## (100) orthorhombic ordered In₀.₂Al₀.₈P₀.₄As₀.₆ surface (space group Imm2, #44), film thickness 8.0 Å
HSE06 hybrid DFT results
ionization energy: 5.61 eV

## (100) tetragonal AgSbS₂ surface (space group P4mm, #99), film thickness 5.5 Å
DFT (PBEsol) results
ionization energy: 5.12 eV

## YHOSe (space group P21/m), (100) surface, 10.3 Å film
HISS results
ionization energy: 6.07 eV

## (001) orthorhombic SnSr₂ surface (space group Pnma, #62), film thickness 20.0 Å
HSEsol results
ionization energy: 2.64 eV

## Ag2ZnGeS4 (space group Pmn21), (010) surface, 13.9 Å film
DFT (PBEsol) results
ionization energy: 5.25 eV

## (112̄0) trigonal LiRbGeF₆ surface (space group P312, #149), film thickness 7.8 Å
HISS+SOC results
ionization energy: 9.18 eV

## (001) monoclinic InKGe₂O₆ surface (space group C2/c, #15), film thickness 8.2 Å
DFT (PBEsol) results
ionization energy: 5.69 eV

## monoclinic Bi₄Sb₂SeTe₈ (space group Cm, #8), isolated sheet, N = 2 layers
sX-LDA results
remark: doubtful
ionization energy: 5.57 eV

## cotunnite-type MnF2 (space group Pnma), (010) surface, 10.5 Å film
N12 results
remark: not the ground state
ionization energy: 5.59 eV

## InAsS₃, isolated sheet
r2SCAN meta-GGA results
ionization energy: 6.04 eV

## PdAg₂F₄, slab model of the (010) surface, approximately 9 Å thick, indexed in the unit cell of the ordered structure
r2SCAN meta-GGA results
ionization energy: 6.15 eV

## (112̄0) trigonal AlB₃P₂As₂ surface (space group P3m1, #156), film thickness 8.4 Å
vdW-DF results
ionization energy: 4.99 eV